Computed values

When Ni<sub>2</sub>Pt<sub>2</sub>SnSi (space group P4mm, #99) is calculated with r²SCAN, the field gradient Vzz (Si) is -2.52 ×10²¹ V/m² and the field gradient's asymmetry (Si) is 0.00. When YAuSe<sub>2</sub> (space group Pmn2<sub>1</sub>, #31) is calculated with r2SCAN+rVV10, the field gradient Vzz (Y) is 3.57 ×10²¹ V/m² and the field gradient's asymmetry (Y) is 0.08. We ran r2SCAN+U on Ba<sub>4</sub>YFe<sub>3</sub>O<sub>12</sub> (space group P-1, #2) and found that its field gradient Vzz (Y) is -6.17 ×10²¹ V/m² and its field gradient's asymmetry (Y) is 0.19. We ran r2SCAN+rVV10 on Tl<sub>2</sub>GeI<sub>2</sub>Cl<sub>2</sub> (space group I4/mmm, #139) and found that its field gradient Vzz (Tl) is -2.24 ×10²¹ V/m², its field gradient's asymmetry (Tl) is 0.00, its field gradient Vzz (Ge) is -2.61 ×10²¹ V/m², its field gradient's asymmetry (Ge) is 0.00, its quadrupole coupling size (Ge) is 12.4 MHz and its highest NQR line (Ge) is 2.06 MHz. When NaLiCdBr<sub>4</sub> (space group Imma, #74) is calculated with r2SCAN+rVV10, the field gradient Vzz (Na) is 0.21 ×10²¹ V/m², the field gradient's asymmetry (Na) is 0.91, the quadrupole coupling size (Na) is 0.521 MHz, the highest NQR line (Na) is 0.294 MHz, the field gradient Vzz (Li) is 0.022 ×10²¹ V/m² and the field gradient's asymmetry (Li) is 0.79. When La<sub>2</sub>MgMoO<sub>6</sub> (space group P-1, #2) is calculated with r2SCAN+U, the field gradient Vzz (La) is -12.9 ×10²¹ V/m², the field gradient's asymmetry (La) is 0.67, the quadrupole coupling size (La) is 64.4 MHz, the highest NQR line (La) is 13.1 MHz, the field gradient Vzz (Mg) is 0.60 ×10²¹ V/m² and the field gradient's asymmetry (Mg) is 0.81. We ran r²SCAN on Li<sub>2</sub>SnTeO<sub>6</sub> (space group Pnn2, #34) and found that its field gradient Vzz (Sn) is -5.78 ×10²¹ V/m², its field gradient's asymmetry (Sn) is 0.16, its field gradient Vzz (Te) is -4.22 ×10²¹ V/m² and its field gradient's asymmetry (Te) is 0.33. When NbMo<sub>3</sub> (space group P4/mmm, #123) is calculated with r²SCAN, the field gradient Vzz (Nb) is -0.84 ×10²¹ V/m², the field gradient's asymmetry (Nb) is 0.00, the quadrupole coupling size (Nb) is 6.53 MHz and the highest NQR line (Nb) is 1.09 MHz. We ran r2SCAN+U on Y<sub>2</sub>MgCoO<sub>6</sub> (space group P2<sub>1</sub>/c, #14) and found that its field gradient Vzz (Y) is -6.89 ×10²¹ V/m², its field gradient's asymmetry (Y) is 0.16, its field gradient Vzz (Mg) is -0.41 ×10²¹ V/m², its field gradient's asymmetry (Mg) is 0.80, its quadrupole coupling size (Mg) is 1.96 MHz and its highest NQR line (Mg) is 0.537 MHz. We ran r²SCAN on SrMg<sub>2</sub>ReN<sub>4</sub> (space group Pmn2<sub>1</sub>, #31) and found that its field gradient Vzz (Sr) is -5.22 ×10²¹ V/m², its field gradient's asymmetry (Sr) is 0.87, its quadrupole coupling size (Sr) is 38.5 MHz, its highest NQR line (Sr) is 6.01 MHz, its field gradient Vzz (Mg) is 0.98 ×10²¹ V/m² and its field gradient's asymmetry (Mg) is 0.13. We ran r²SCAN on Zr3NiPtAuAl3 (space group P-6) and found that its field gradient Vzz (Zr) is 6.45 ×10²¹ V/m², its field gradient's asymmetry (Zr) is 0.89, its quadrupole coupling size (Zr) is 27.4 MHz, its highest NQR line (Zr) is 7.39 MHz, its field gradient Vzz (Ni) is -2.50 ×10²¹ V/m² and its field gradient's asymmetry (Ni) is 0.00. We ran r2SCAN+rVV10 on Th(C<sub>2</sub>O<sub>4</sub>)<sub>2</sub>·4H<sub>2</sub>O (space group C2/c, #15) and found that its field gradient Vzz (Th) is -9.00 ×10²¹ V/m², its field gradient's asymmetry (Th) is 0.57, its quadrupole coupling size (Th) is 677 MHz and its highest NQR line (Th) is 192 MHz. We ran r²SCAN on Sr2ZnO3 (space group Immm) and found that its field gradient Vzz (Sr) is 0.50 ×10²¹ V/m², its field gradient's asymmetry (Sr) is 0.90, its quadrupole coupling size (Sr) is 3.72 MHz, its highest NQR line (Sr) is 0.577 MHz, its field gradient Vzz (Zn) is 20.6 ×10²¹ V/m² and its field gradient's asymmetry (Zn) is 0.01. We ran r2SCAN+rVV10 on Ag<sub>2</sub>InSnSe<sub>4</sub> (space group Pmn2<sub>1</sub>, #31) and found that its field gradient Vzz (Ag) is 2.41 ×10²¹ V/m², its field gradient's asymmetry (Ag) is 0.54, its field gradient Vzz (In) is -1.67 ×10²¹ V/m², its field gradient's asymmetry (In) is 0.93, its quadrupole coupling size (In) is 31.1 MHz and its highest NQR line (In) is 4.80 MHz. When TiMoB<sub>2</sub> (space group Amm2, #38) is calculated with r²SCAN, the field gradient Vzz (Ti) is 0.44 ×10²¹ V/m², the field gradient's asymmetry (Ti) is 0.27, the quadrupole coupling size (Ti) is 2.64 MHz, the highest NQR line (Ti) is 0.560 MHz, the field gradient Vzz (Mo) is 4.70 ×10²¹ V/m² and the field gradient's asymmetry (Mo) is 0.43. We ran r²SCAN on LaV3O9 (space group C2221) and found that its field gradient Vzz (La) is 10.0 ×10²¹ V/m², its field gradient's asymmetry (La) is 0.17, its quadrupole coupling size (La) is 49.9 MHz and its highest NQR line (La) is 10.7 MHz. When YPd<sub>4</sub>Si (space group Cmmm, #65) is calculated with r²SCAN, the field gradient Vzz (Y) is 8.59 ×10²¹ V/m², the field gradient's asymmetry (Y) is 0.45, the field gradient Vzz (Si) is -2.43 ×10²¹ V/m² and the field gradient's asymmetry (Si) is 0.79. We ran r²SCAN on La<sub>2</sub>CoSn<sub>2</sub> (space group C2/m, #12) and found that its field gradient Vzz (Co) is 3.46 ×10²¹ V/m², its field gradient's asymmetry (Co) is 0.43, its quadrupole coupling size (Co) is 35.1 MHz and its highest NQR line (Co) is 7.39 MHz. When Rb2IrTe3O12 (space group C2/m) is calculated with r²SCAN, the field gradient Vzz (Rb) is 0.82 ×10²¹ V/m², the field gradient's asymmetry (Rb) is 0.36, the quadrupole coupling size (Rb) is 2.63 MHz and the highest NQR line (Rb) is 1.35 MHz. When SrCuZn2Al (space group Imm2) is calculated with r²SCAN, the field gradient Vzz (Sr) is 2.12 ×10²¹ V/m², the field gradient's asymmetry (Sr) is 0.15, the quadrupole coupling size (Sr) is 15.6 MHz, the highest NQR line (Sr) is 2.60 MHz, the field gradient Vzz (Cu) is 0.72 ×10²¹ V/m² and the field gradient's asymmetry (Cu) is 0.38. We ran r²SCAN on Nd(ClO<sub>4</sub>)<sub>3</sub> (space group P6<sub>3</sub>/m, #176) and found that its field gradient Vzz (Cl) is -3.11 ×10²¹ V/m², its field gradient's asymmetry (Cl) is 0.02, its quadrupole coupling size (Cl) is 6.14 MHz and its highest NQR line (Cl) is 3.07 MHz. When Ag<sub>5</sub>Sb (space group Amm2, #38) is calculated with r²SCAN, the field gradient Vzz (Sb) is 8.56 ×10²¹ V/m², the field gradient's asymmetry (Sb) is 0.89, the quadrupole coupling size (Sb) is 112 MHz and the highest NQR line (Sb) is 30.2 MHz. We ran r²SCAN on NbNi<sub>5</sub>Zn<sub>2</sub> (space group I4/mmm, #139) and found that its field gradient Vzz (Nb) is -0.37 ×10²¹ V/m², its field gradient's asymmetry (Nb) is 0.00, its quadrupole coupling size (Nb) is 2.84 MHz, its highest NQR line (Nb) is 0.473 MHz, its field gradient Vzz (Zn) is -1.98 ×10²¹ V/m² and its field gradient's asymmetry (Zn) is 0.00. We ran r2SCAN+rVV10 on CsRbCd2Sb2 (space group P-3m1) and found that its field gradient Vzz (Cs) is -5.76 ×10²¹ V/m², its field gradient's asymmetry (Cs) is 0.00, its quadrupole coupling size (Cs) is 0.477 MHz, its highest NQR line (Cs) is 0.102 MHz, its field gradient Vzz (Rb) is -1.35 ×10²¹ V/m² and its field gradient's asymmetry (Rb) is 0.00.